Simulation summary

When KNb4O5F (P4/mmm) is calculated with r2SCAN, the average Bader volume of K is 18.0 Å3, the average Bader volume of Nb is 12.5 Å3, the average Bader volume of O is 12.7 Å3 and the average Bader volume of F is 13.6 Å3.
When EuBiW2O9 (Pnma) is calculated with r2SCAN, the average Bader volume of Eu is 14.8 Å3, the average Bader volume of Bi is 20.2 Å3, the average Bader volume of W is 9.7 Å3 and the average Bader volume of O is 14.3 Å3.
We ran r2SCAN on MgNiP (Pnma) and found that its average Bader volume of Mg is 5.4 Å3, its average Bader volume of Ni is 13.6 Å3 and its average Bader volume of P is 21.3 Å3.
We ran r2SCAN on ZnIn2Ga2 (R-3m) and found that its average Bader volume of Zn is 16.6 Å3, its average Bader volume of In is 24.4 Å3 and its average Bader volume of Ga is 20.1 Å3.
When CsCo2PdBr8 (R-3) is calculated with r²SCAN+U+rVV10, the average Bader volume of Cs is 38.1 Å3, the average Bader volume of Co is 13.8 Å3, the average Bader volume of Pd is 15.5 Å3 and the average Bader volume of Br is 33.9 Å3.
We ran r2SCAN on La4NiGe (C2/c) and found that its average Bader volume of La is 30.0 Å3, its average Bader volume of Ni is 23.4 Å3 and its average Bader volume of Ge is 34.9 Å3.
We ran r2SCAN on BaAg2Zn4 (I4/mmm) and found that its average Bader volume of Ba is 24.2 Å3, its average Bader volume of Ag is 20.6 Å3 and its average Bader volume of Zn is 17.5 Å3.
When Cs2InSn2Br7 (I4/mmm) is calculated with r²SCAN+rVV10, the average Bader volume of Cs is 41.8 Å3, the average Bader volume of In is 38.9 Å3, the average Bader volume of Sn is 21.7 Å3 and the average Bader volume of Br is 41.7 Å3.
We ran r²SCAN+rVV10 on C12H8N6 (P21/c) and found that its average Bader volume of C is 9.2 Å3, its average Bader volume of H is 5.8 Å3 and its average Bader volume of N is 14.1 Å3.
When Ta4NbMn (P4/mmm) is calculated with r2SCAN, the average Bader volume of Ta is 17.3 Å3, the average Bader volume of Nb is 16.5 Å3 and the average Bader volume of Mn is 14.6 Å3.
When C18H10Cl2N4O4 (P-1) is calculated with r²SCAN+rVV10, the average Bader volume of C is 8.6 Å3, the average Bader volume of H is 5.8 Å3, the average Bader volume of O is 13.6 Å3, the average Bader volume of N is 16.1 Å3 and the average Bader volume of Cl is 29.3 Å3.
When Nb4Rh (R-3m) is calculated with r2SCAN, the average Bader volume of Nb is 16.2 Å3 and the average Bader volume of Rh is 20.4 Å3.
We ran r²SCAN+rVV10 on Cs2HfIBr5 (I4mm) and found that its average Bader volume of Cs is 38.0 Å3, its average Bader volume of Hf is 12.6 Å3, its average Bader volume of I is 45.5 Å3 and its average Bader volume of Br is 38.5 Å3.
We ran r2SCAN on BaSr2Mg2 (P4/mbm) and found that its average Bader volume of Ba is 47.0 Å3, its average Bader volume of Sr is 29.7 Å3 and its average Bader volume of Mg is 58.0 Å3.
We ran r²SCAN+U on yttrium nickel manganite (P21/c) and found that its average Bader volume of Y is 11.9 Å3, its average Bader volume of Ni is 8.3 Å3, its average Bader volume of Mn is 6.6 Å3 and its average Bader volume of O is 11.6 Å3.
We ran r2SCAN on La3PdGa5O14 (P321) and found that its average Bader volume of La is 18.9 Å3, its average Bader volume of Pd is 11.1 Å3, its average Bader volume of Ga is 8.4 Å3 and its average Bader volume of O is 13.8 Å3.